First-principles data

We ran Stillinger-Weber (force field) on Zn5STe4 (Imm2) and found that its bulk modulus is 69 GPa. When Pb₄SSe₃(001) surface (P2₁/m) (t_film = 12.1 Å) is calculated with hybrid DFT (HSE06), the mean distance to the nearest neighbour is 2.810 Å, the distance between the film's outermost nuclei is 9.093 Å and the shortest distance between two atoms is 2.714 Å. When a V_Ge (q = 0) center (next to 3 C) in Ge₃Si₅C₆ (Cm) (42-site supercell) is calculated with TASK, the density of states within about 0.4 eV of the Fermi level is 0.162 states/eV per atom. When In₃Ga₂Te₅ (C2/m) is calculated with MACE-MPA-0 (machine-learned potential), the volume is 29.0 Å³/atom.